CdPb3SSe3 [Imm2], Imm2 order with 50% unlike pairs; HSE06 hybrid DFT; absorption edge at α = 10 μm⁻¹: 1.984 eV; reflectivity at 589 nm: 42.08 %; real part of the complex refractive index at 589 nm: 4.606; extinction coefficient at 589 nm: 0.617; real part of the complex refractive index at 193 nm: 1.036; extinction coefficient at 193 nm: 1.757
TlPS$_{3}$ [Immm]; revPBE0; absorption edge at α = 10 μm⁻¹: 4.355 eV; reflectivity at 589 nm: 15.66 %; real part of the complex refractive index at 589 nm: 2.310; extinction coefficient at 589 nm: 0.000; real part of the complex refractive index at 193 nm: 3.234; extinction coefficient at 193 nm: 1.411
HgBe$_{4}$S$_{5}$ [I-4]; HSE06 hybrid DFT; absorption edge at α = 10 μm⁻¹: 4.449 eV; reflectivity at 589 nm: 17.30 %; real part of the complex refractive index at 589 nm: 2.424; extinction coefficient at 589 nm: 0.000; real part of the complex refractive index at 193 nm: 3.064; extinction coefficient at 193 nm: 0.471
magnesium dicarbide (MgC$_{2}$) [P4$_{2}$/mnm], +1.6% biaxial strain in the (001) plane; r2SCAN meta-GGA; absorption edge at α = 10 μm⁻¹: 4.949 eV; reflectivity at 589 nm: 13.19 %; real part of the complex refractive index at 589 nm: 2.140; extinction coefficient at 589 nm: 0.000; real part of the complex refractive index at 193 nm: 2.857; extinction coefficient at 193 nm: 1.904
CaAg2S2 [P-3m1], at 20 GPa; HSE03; absorption edge at α = 10 μm⁻¹: 3.856 eV; reflectivity at 589 nm: 23.21 %; real part of the complex refractive index at 589 nm: 2.858; extinction coefficient at 589 nm: 0.062; real part of the complex refractive index at 193 nm: 2.392; extinction coefficient at 193 nm: 1.738
Sc$_{4}$P$_{2}$SbAsO$_{16}$ [Immm], -1.2% uniaxial strain along [010]; GGA-PBEsol; absorption edge at α = 10 μm⁻¹: 4.510 eV; reflectivity at 589 nm: 15.37 %; real part of the complex refractive index at 589 nm: 2.286; extinction coefficient at 589 nm: 0.080; real part of the complex refractive index at 193 nm: 2.236; extinction coefficient at 193 nm: 0.810
Cd3HgS4 [R3m], +3% biaxial strain in the (11-20) plane; mBJ; absorption edge at α = 10 μm⁻¹: 3.245 eV; reflectivity at 589 nm: 17.05 %; real part of the complex refractive index at 589 nm: 2.380; extinction coefficient at 589 nm: 0.228; real part of the complex refractive index at 193 nm: 2.645; extinction coefficient at 193 nm: 1.038
silicon(IV) chloride (SiCl$_{4}$) [I-43m]; rev-vdW-DF2; absorption edge at α = 10 μm⁻¹: 6.033 eV; reflectivity at 589 nm: 6.823 %; real part of the complex refractive index at 589 nm: 1.707; extinction coefficient at 589 nm: 0.000; real part of the complex refractive index at 193 nm: 2.264; extinction coefficient at 193 nm: 0.185
CdSnSi2O7 [C2]; QSGW; absorption edge at α = 10 μm⁻¹: 8.046 eV; reflectivity at 589 nm: 5.686 %; real part of the complex refractive index at 589 nm: 1.626; extinction coefficient at 589 nm: 0.000; real part of the complex refractive index at 193 nm: 1.772; extinction coefficient at 193 nm: 0.000
Au2CdSiSe4 [Pmn21]; M05; absorption edge at α = 10 μm⁻¹: 3.842 eV; reflectivity at 589 nm: 20.73 %; real part of the complex refractive index at 589 nm: 2.672; extinction coefficient at 589 nm: 0.000; real part of the complex refractive index at 193 nm: 2.314; extinction coefficient at 193 nm: 1.919
InSbSSe$_{2}$ [P3m1]; OFR2; absorption edge at α = 10 μm⁻¹: 1.627 eV; reflectivity at 589 nm: 45.69 %; real part of the complex refractive index at 589 nm: 3.972; extinction coefficient at 589 nm: 2.129; real part of the complex refractive index at 193 nm: 1.298; extinction coefficient at 193 nm: 1.612
SrBi$_{2}$O$_{6}$ [P-31m], +2% uniaxial strain along [11-20]; GGA-PBEsol; absorption edge at α = 10 μm⁻¹: 2.396 eV; reflectivity at 589 nm: 20.21 %; real part of the complex refractive index at 589 nm: 2.588; extinction coefficient at 589 nm: 0.316; real part of the complex refractive index at 193 nm: 2.405; extinction coefficient at 193 nm: 0.699
Sr$_{2}$BiSbO$_{6}$ [R-3]; GGA-PBEsol; absorption edge at α = 10 μm⁻¹: 2.864 eV; reflectivity at 589 nm: 18.52 %; real part of the complex refractive index at 589 nm: 2.511; extinction coefficient at 589 nm: 0.000; real part of the complex refractive index at 193 nm: 1.936; extinction coefficient at 193 nm: 1.081
SnZr$_{2}$S$_{3}$Se$_{3}$ [R3]; rev-vdW-DF2; absorption edge at α = 10 μm⁻¹: 1.013 eV; reflectivity at 589 nm: 38.41 %; real part of the complex refractive index at 589 nm: 3.710; extinction coefficient at 589 nm: 1.383; real part of the complex refractive index at 193 nm: 1.621; extinction coefficient at 193 nm: 2.408
CsRbK2Sr4Bi4 [I4mm], -0.8% biaxial strain in the (001) plane; HSE06 hybrid DFT; absorption edge at α = 10 μm⁻¹: 2.133 eV; reflectivity at 589 nm: 28.57 %; real part of the complex refractive index at 589 nm: 3.229; extinction coefficient at 589 nm: 0.444; real part of the complex refractive index at 193 nm: 1.092; extinction coefficient at 193 nm: 1.096
Zr$_{2}$HfS$_{2}$Se$_{4}$ [P3m1], -0.75% biaxial strain in the (0001) plane; rev-vdW-DF2; absorption edge at α = 10 μm⁻¹: 1.228 eV; reflectivity at 589 nm: 45.66 %; real part of the complex refractive index at 589 nm: 3.170; extinction coefficient at 589 nm: 2.438; real part of the complex refractive index at 193 nm: 1.655; extinction coefficient at 193 nm: 1.831